Computed values

* adsorbed CH$_3$N(C)CH$_2$CNCH$_2$ on Ni(111): rev-vdW-DF2 d$_{min}$(C–Ni), adsorbate C to surface Ni 1.83 angstrom, d$_{min}$(N–Ni), adsorbate N to surface Ni 1.89 angstrom, max. C-N bond length (adsorbate) 1.47 angstrom, intramolecular C–C bond length of the adsorbed species 1.52 angstrom